Computed values

Within DFT-PBE, cubic InN (remark: doubtful) is found to have an aggregate compressional wave velocity VP of 5.279 km/s, a transverse acoustic velocity vT in polycrystalline form of 2.694 km/s and a Debye temperature ΘD from the average sound velocity of 355.8 K. Measurements on InN (P63mc) find a Debye temperature of 660 K (298 K).